Crystal  Space group  Case  Method  Remark  Surface energy [J/m²]
dihafnium silicide (Hf2Si)  Fddd  (100) face  DFT-r2SCAN  -  2.3
KSrNbVO6  Fddd  (101) surface  DFT-r2SCAN  -  1.2
NiAs-type chromium monotelluride  -  (11-24) face  DFT-r2SCAN  -  0.5
LiAlSe2  I-42d  (110) surface  DFT-r2SCAN  -  0.6
Li3ScP2  P-3m1  (01-13) face  DFT-r2SCAN  perhaps lowered by a distortion  0.8
CsAg  Pm-3m  (110) surface  DFT-r2SCAN  -  0.2
dicalcium silicate (Ca2SiO4)  P-42m  (101) face  DFT-r2SCAN  -  0.6
CuZnGaS3  I212121  (015) surface  DFT-r2SCAN  may be polar  0.6